[DFT-HSE06] CsCu2I3 [Cmcm]: calculated band-gap energy = 3.27 eV
[Tersoff (force field)] wurtzite gallium arsenide [P63mc], uniaxially strained by -2.4% along [1-100]: ΔE vs. the undeformed cell = 4.233 meV atom⁻¹, applied uniaxial stress (σ > 0 for tension) = -2.502 GPa
[HSE06@PBE] stannous sulfate (SnSO4) [Pnma], external pressure of 6 GPa: calculated band-gap energy = 4.69 eV
[DFT-PBEsol] ordered In0.5Ga0.5P0.5As0.5 [R3m], +1% isotropic strain within the (0001) plane: lowest q = 0 optical phonon frequency ν_opt (minus sign if imaginary) = 53.32 cm⁻¹